Q: What does PET-OMAD-S (machine-learned potential) give for PbGeC2 (P-4m2)?
A: The shear modulus (Hill average) is 78.79 GPa, the Young's modulus (Hill average) is 197.3 GPa, the elastic constant C11 is 268.6 GPa, the elastic constant C12 is 36.67 GPa, the elastic constant C13 is 91.16 GPa and the elastic constant C33 is 217.3 GPa.

Task: estimate the MACE-MPA-0 (machine-learned potential) result for SnGeC3 (R3m).
Answer: shear modulus (Hill average) 52.11 GPa, Young's modulus (Hill average) 140.9 GPa, elastic constant C11 215.2 GPa, elastic constant C12 138.2 GPa, elastic constant C13 99.74 GPa and elastic constant C33 334.0 GPa

Task: estimate the DFT (r2SCAN) result for RuFeTe4 (P2/m).
Answer: shear modulus (Hill average) 76.77 GPa, Young's modulus (Hill average) 185.0 GPa, Poisson's ratio (Hill average) 0.205, longitudinal speed of sound in a polycrystal 4.988 km/s and transverse speed of sound in a polycrystal 3.038 km/s

Task: estimate the Stillinger-Weber (force field) result for ordered CdS0.1Se0.9 (Cm).
Answer: shear modulus (Hill average) 32.12 GPa and Young's modulus (Hill average) 80.47 GPa

Task: estimate the DFT (PBE) result for Mg2SnSiO6 (R3).
Answer: shear modulus (Hill average) 90.34 GPa, Young's modulus (Hill average) 227.4 GPa, elastic constant C11 332.9 GPa, elastic constant C12 127.3 GPa and elastic constant C13 66.85 GPa

Task: estimate the SevenNet-l3i5 (machine-learned potential) result for Pb2Zn2SSe3 (Pm).
Answer: shear modulus (Hill average) 12.91 GPa, Young's modulus (Hill average) 35.07 GPa, Poisson's ratio (Hill average) 0.359, longitudinal speed of sound in a polycrystal 3.079 km/s, transverse speed of sound in a polycrystal 1.445 km/s and elastic Debye temperature 160.8 K

Q: What does LAK give for rock-salt indium(III) nitride (Fm-3m)?
A: The shear modulus (Hill average) is 101.4 GPa, the Young's modulus (Hill average) is 253.3 GPa, the elastic constant C11 is 264.7 GPa, the elastic constant C12 is 120.3 GPa and the elastic constant C44 is 127.2 GPa.

Q: What does MACE-MPA-0 (machine-learned potential) give for FeIr2NbO8 (Imm2)?
A: The shear modulus (Hill average) is 64.76 GPa, the Young's modulus (Hill average) is 177.0 GPa, the Poisson's ratio (Hill average) is 0.366, the longitudinal speed of sound in a polycrystal is 6.170 km/s, the transverse speed of sound in a polycrystal is 2.835 km/s and the elastic Debye temperature is 423.1 K.

Q: What does DFT (PBEsol) give for ordered Sn0.5Ge0.5S (P4/mmm) (remark: doubtful)?
A: The shear modulus (Hill average) is 38.67 GPa, the Young's modulus (Hill average) is 96.75 GPa, the elastic constant C11 is 112.0 GPa, the elastic constant C12 is 66.87 GPa, the elastic constant C13 is 13.67 GPa and the elastic constant C33 is 170.6 GPa.

Q: What does GFN1-xTB (tight binding) give for ordered GaP0.8As0.2 (Imm2)?
A: The shear modulus (Hill average) is 37.42 GPa and the Young's modulus (Hill average) is 94.55 GPa.

Q: What does PET-OMAD-S (machine-learned potential) give for HfTi3Si2Ge2 (Pm)?
A: The shear modulus (Hill average) is 80.75 GPa and the Young's modulus (Hill average) is 202.5 GPa.

Task: estimate the SevenNet-l3i5 (machine-learned potential) result for TiNbCSi (R3m).
Answer: shear modulus (Hill average) 68.79 GPa, Young's modulus (Hill average) 180.1 GPa, elastic constant C11 238.3 GPa, elastic constant C12 89.09 GPa, elastic constant C13 127.6 GPa and elastic constant C33 257.5 GPa

Q: What does DFT (r2SCAN) give for zinc metastannate (P2/c) (remark: doubtful)?
A: The shear modulus (Hill average) is 46.74 GPa, the Young's modulus (Hill average) is 124.7 GPa, the Poisson's ratio (Hill average) is 0.334, the longitudinal speed of sound in a polycrystal is 5.206 km/s, the transverse speed of sound in a polycrystal is 2.596 km/s and the elastic Debye temperature is 388.6 K.

Q: What does MACE-MPA-0 (machine-learned potential) give for Sc2InN3 (Immm)?
A: The shear modulus (Hill average) is 120.4 GPa and the Young's modulus (Hill average) is 293.1 GPa.

Task: estimate the SevenNet-0 (machine-learned potential) result for PbSi2N4 (I-42d).
Answer: shear modulus (Hill average) 56.48 GPa, Young's modulus (Hill average) 150.7 GPa, elastic constant C11 221.7 GPa, elastic constant C12 109.7 GPa, elastic constant C13 134.1 GPa and elastic constant C33 169.2 GPa

Q: What does MACE-MPA-0 (machine-learned potential) give for TaVN2 (Pmm2)?
A: The shear modulus (Hill average) is 128.9 GPa, the Young's modulus (Hill average) is 340.3 GPa, the Poisson's ratio (Hill average) is 0.320, the longitudinal speed of sound in a polycrystal is 6.682 km/s, the transverse speed of sound in a polycrystal is 3.441 km/s and the elastic Debye temperature is 534.1 K.